Calculated properties

With r2SCAN meta-GGA, we obtain for FeO₃Rb (#166) a density of 4.580 g/cm³, a mean distance to the nearest neighbour of 2.025 Å, a lattice constant a of 5.049 Å, a lattice constant c of 18.65 Å and a mean distance from Fe to its 6 nearest neighbours of 1.831 Å.